Simulation summary

Within transition-state theory on HSE06-D3(BJ)//r2SCAN+rVV10, the reaction O-H* + MoO2Cl2 → O-MoO2Cl* + HCl at a full inhibitor layer of methanesulfonic acid (bound by MeSO3H + OH* → CH3SO3* + H2O; 3.6 per nm²) on a-Al<sub>2</sub>O<sub>3</sub> slab with 7.2 surface OH per nm² (surface cell area 1.11 nm², p = 10 Pa) (remark: not checked against measurements; one patch of a glass that a learned potential made; the slab has a lower form; with estimated vibrations) is found to have a log₁₀ of the net reaction rate per surface site (s⁻¹) at 250 °C, side reactions ignored of -11.5, a log₁₀ of the net reaction rate per surface site (s⁻¹) at 400 °C, side reactions ignored of -9.0 and a log₁₀ of the net reaction rate per surface site (s⁻¹) at 550 °C, side reactions ignored of -7.3.
Within transition-state theory on rev-vdW-DF2//r2SCAN+rVV10, the reaction [C2F3O2]* + MoCl5 → Cl* + [C2F3O2]MoCl4* at a full inhibitor layer of CF3COOH (bound by CF3COOH → C2O2F3* + ½ H2; 5.6 per nm²), less one molecule per cell, on clean TiN(100) (surface cell area 1.78 nm², p = 10 Pa) (remark: not checked against measurements; from a constrained structure, not a true saddle; the final products' energy is unknown; with estimated vibrations) is found to have a log₁₀ of the net reaction rate per surface site (s⁻¹) at 250 °C, side reactions ignored of -21.6, a log₁₀ of the net reaction rate per surface site (s⁻¹) at 400 °C, side reactions ignored of -17.3 and a log₁₀ of the net reaction rate per surface site (s⁻¹) at 550 °C, side reactions ignored of -14.5.
Within transition-state theory on r2SCAN+rVV10, the reaction [C4H9O3P]H* + HfCl4 → [C4H9O3P]HfCl3* + HCl at a full inhibitor layer of butylphosphonic acid (bound by BuPO3H2 → PC4H10O3* + ½ H2; 5.9 per nm²) on clean Mo(110) (surface cell area 1.54 nm², p = 10 Pa) (remark: not checked against measurements; from a constrained structure, not a true saddle; the final products' energy is unknown; with estimated vibrations) is found to have a log₁₀ of the net reaction rate per surface site (s⁻¹) at 150 °C, side reactions ignored of -50.4, a log₁₀ of the net reaction rate per surface site (s⁻¹) at 250 °C, side reactions ignored of -40.8 and a log₁₀ of the net reaction rate per surface site (s⁻¹) at 350 °C, side reactions ignored of -34.3.
The reaction HfCl4 → HfCl3* + Cl* on bare Ru(0001) (1.01 nm² cell, gas at 10 Pa) was studied in transition-state theory on rev-vdW-DF2//r2SCAN+rVV10 (remark: this method missed its lab check on sticking probabilities; the product can fall back, so it assumes a further step that takes 1 s; the saddle may be that of another motion), where its log₁₀ of the net reaction rate per surface site (s⁻¹) at 150 °C, side reactions ignored equals 0.2, its log₁₀ of the net reaction rate per surface site (s⁻¹) at 250 °C, side reactions ignored equals 0.2, its log₁₀ of the net reaction rate per surface site (s⁻¹) at 350 °C, side reactions ignored equals 0.2 and its log₁₀ of the net reaction rate per surface site (s⁻¹) at 450 °C, side reactions ignored equals 0.2.
Within transition-state theory on r2SCAN+rVV10, the reaction OH* + BuPO3H2 → O2P(OH)Bu* + H2O (BuPO3H2 = butylphosphonic acid) on methylated a-SiO<sub>2</sub> (SiOCH model) with 2.8 Si-CH<sub>3</sub> and 1.4 OH per nm² (surface cell area 1.45 nm², p = 10 Pa) (remark: this method missed its lab check on sticking probabilities; one patch of a glass that a learned potential made; the slab may have a lower form) is found to have a log₁₀ of the net reaction rate per surface site (s⁻¹) at 150 °C, side reactions ignored of 1.4, a log₁₀ of the net reaction rate per surface site (s⁻¹) at 250 °C, side reactions ignored of 0.5, a log₁₀ of the net reaction rate per surface site (s⁻¹) at 350 °C, side reactions ignored of -0.2 and a log₁₀ of the net reaction rate per surface site (s⁻¹) at 450 °C, side reactions ignored of -0.6.
The reaction N-H* + Mo(PhEt)2 → N-Mo(PhEt)(PhEt·H)* (Mo(PhEt)2 = bis(ethylbenzene)molybdenum) on a-Si<sub>3</sub>N<sub>4</sub> surface bearing 4.3 NH<sub>2</sub> groups and 4.3 NH groups per nm² (surface cell area 1.16 nm², p = 10 Pa) was studied in transition-state theory on ωB97M-V//r2SCAN+rVV10 (remark: r2SCAN+rVV10 missed its lab check on sticking probabilities; a lower path may exist; a structure isn't fully relaxed; crowded by its periodic images; its edge-sharing tetrahedra may be unusually reactive; one patch of a glass that a learned potential made; the product can fall back, so it assumes a further step that takes 1 s; the slab has a lower form; with estimated vibrations), where its log₁₀ of the net reaction rate per surface site (s⁻¹) at 150 °C, side reactions ignored equals -19.0, its log₁₀ of the net reaction rate per surface site (s⁻¹) at 250 °C, side reactions ignored equals -18.4, its log₁₀ of the net reaction rate per surface site (s⁻¹) at 350 °C, side reactions ignored equals -18.0 and its log₁₀ of the net reaction rate per surface site (s⁻¹) at 450 °C, side reactions ignored equals -17.7.
The reaction Hf(NMe2)4 → C8H23HfN4* + H* (by C-H scission; Hf(NMe2)4 = tetrakis(dimethylamido)hafnium) at a full inhibitor layer of pyridine (bound by pyridine → C5H4N* + ½ H2; 4.7 per nm²) on clean W(110) (surface cell area 1.48 nm², p = 10 Pa) was studied in transition-state theory on r2SCAN+rVV10 (remark: not checked against measurements; assumes that the H is carried off; the inhibitors move aside, over an unknown barrier; with estimated vibrations), where its log₁₀ of the net reaction rate per surface site (s⁻¹) at 150 °C, side reactions ignored equals -23.1, its log₁₀ of the net reaction rate per surface site (s⁻¹) at 250 °C, side reactions ignored equals -20.0 and its log₁₀ of the net reaction rate per surface site (s⁻¹) at 350 °C, side reactions ignored equals -17.9.
The reaction Hf(NEtMe)4 → C12H31HfN4* + H* (by C-H scission; Hf(NEtMe)4 = tetrakis(ethylmethylamido)hafnium) on bare Cu(111) (1.48 nm² cell, gas at 10 Pa) was studied in transition-state theory on optB88-vdW//r2SCAN+rVV10 (remark: r2SCAN+rVV10 missed its lab check on sticking probabilities; assumes that the H is carried off; with estimated vibrations), where its log₁₀ of the net reaction rate per surface site (s⁻¹) at 150 °C, side reactions ignored equals 4.1, its log₁₀ of the net reaction rate per surface site (s⁻¹) at 250 °C, side reactions ignored equals 4.0, its log₁₀ of the net reaction rate per surface site (s⁻¹) at 350 °C, side reactions ignored equals 3.7 and its log₁₀ of the net reaction rate per surface site (s⁻¹) at 450 °C, side reactions ignored equals 2.8.
The reaction Ru(CO)3(tmm·H)* + H2 → Ru(CO)2(tmm·H)(H2)* + CO on hydroxylated monoclinic ZrO2(-111), with 4.5 bridging OH per nm², carrying the product of O-H* + Ru(tmm)(CO)3 → O-Ru(CO)3(tmm·H)* (surface cell area 1.33 nm², p = 10 Pa) was studied in transition-state theory on HSE06-D3(BJ)//r2SCAN+rVV10 (remark: not checked against measurements; a lower path may exist; the ligand could probably leave far faster unaided), where its log₁₀ of the net reaction rate per surface site (s⁻¹) at 150 °C, side reactions ignored equals -5.6, its log₁₀ of the net reaction rate per surface site (s⁻¹) at 250 °C, side reactions ignored equals -3.5, its log₁₀ of the net reaction rate per surface site (s⁻¹) at 350 °C, side reactions ignored equals -2.1 and its log₁₀ of the net reaction rate per surface site (s⁻¹) at 450 °C, side reactions ignored equals -1.1.
Within transition-state theory on HSE06-D3(BJ)//r2SCAN+rVV10, the reaction pyridine → C5H5N(H)* (in which the surface's O-H bond parts, with what it took from the surface in brackets) on a-TiO<sub>2</sub> slab with 4.1 surface OH per nm² (surface cell area 1.46 nm², p = 10 Pa) (remark: r2SCAN+rVV10 missed its lab check on sticking probabilities; no saddle was found; one patch of a glass that a learned potential made; the product can fall back, so it assumes a further step that takes 1 s) is found to have a log₁₀ of the net reaction rate per surface site (s⁻¹) at 150 °C, side reactions ignored of 4.3, a log₁₀ of the net reaction rate per surface site (s⁻¹) at 250 °C, side reactions ignored of 1.5, a log₁₀ of the net reaction rate per surface site (s⁻¹) at 350 °C, side reactions ignored of -0.8 and a log₁₀ of the net reaction rate per surface site (s⁻¹) at 450 °C, side reactions ignored of -2.4.
Within transition-state theory on rev-vdW-DF2//r2SCAN+rVV10, the reaction [CH3O3S]* + HfCp(NMe2)3 → NMe2* + [CH3O3S]Hf(C5H5)(NMe2)2* (HfCp(NMe2)3 = (cyclopentadienyl)tris(dimethylamido)hafnium) at a full inhibitor layer of methanesulfonic acid (bound by MeSO3H + OH* → CH3SO3* + H2O; 4.2 per nm²), less one molecule per cell, on a-HfO<sub>2</sub> slab with 6.7 surface OH per nm² (surface cell area 1.19 nm², p = 10 Pa) (remark: not checked against measurements; from a constrained structure, not a true saddle; one patch of a glass that a learned potential made; the product can fall back, so it assumes a further step that takes 1 s; the reference layer relaxed to a lower form; with estimated vibrations) is found to have a log₁₀ of the net reaction rate per surface site (s⁻¹) at 150 °C, side reactions ignored of -20.9, a log₁₀ of the net reaction rate per surface site (s⁻¹) at 250 °C, side reactions ignored of -18.6 and a log₁₀ of the net reaction rate per surface site (s⁻¹) at 350 °C, side reactions ignored of -18.6.
Within transition-state theory on r2SCAN+rVV10, the reaction [C2H3O2]* + HfCl4 → Cl* + [C2H3O2]HfCl3* at a full inhibitor layer of acetic acid (bound by AcOH → C2H3O2* + ½ H2; 6.8 per nm²), less one molecule per cell, on clean Co(0001) (surface cell area 1.47 nm², p = 10 Pa) (remark: not checked against measurements; from a constrained structure, not a true saddle; the product can fall back, so it assumes a further step that takes 1 s; with estimated vibrations) is found to have a log₁₀ of the net reaction rate per surface site (s⁻¹) at 150 °C, side reactions ignored of -2.7, a log₁₀ of the net reaction rate per surface site (s⁻¹) at 250 °C, side reactions ignored of -2.2 and a log₁₀ of the net reaction rate per surface site (s⁻¹) at 350 °C, side reactions ignored of -1.8.